Calculated properties

OFR2 run on Ca2Sr6NiPd [Amm2] (remark: doubtful: it includes the strain energy of another functional's geometry) finished: energy relative to the composition-weighted average of CaSr3Pd and CaSr3Ni in their I4mm forms = 0.381 meV/atom